Calculations on an O atom (bonded to 3 In and 1 Zn; 3.83 Å from the defect) at an O vacancy holding one H (charge -1; as H on metal; the missing O was bonded to 4 In; nearest metals In at 1.7 Å, In at 2.2 Å, In at 2.3 Å, In at 2.6 Å and In at 3.7 Å) in amorphous multicomponent oxide with In, Ga and Zn cations in a mole ratio of 5:1:6 with HSE06 on r2SCAN geometries (remark: such values missed their lab check; a learned potential made the glass; it may ionize in a larger cell; metals trap two of the electrons, and in HSE06 such forms are almost never as stable as charge +1) yield a ¹⁷O C_Q of 0.80 MHz.